Calculated properties

Q: What does DD-r2SCAN give for substitutional B adjacent to substitutional Si (B_C–Si_C) in cubic diamond (carbon) (lowest formation energy configuration for each q) (remark: the pair may not be bound)?
A: The lowest principal elastic dipole moment at charge -1 and EF = Ev (positive sign: defect expands the lattice) is 31.3 eV, the intermediate principal value of the elastic dipole tensor (positive = expansive) for charge state -1, Fermi level at the VBM is 31.3 eV and the largest elastic dipole eigenvalue at charge -1, Fermi energy at the valence-band maximum (positive if the lattice expands) is 31.9 eV.